## Y3AlO6 (R-3)
r²SCAN results
lattice constant a: 9.245 Å
lattice constant c: 10.58 Å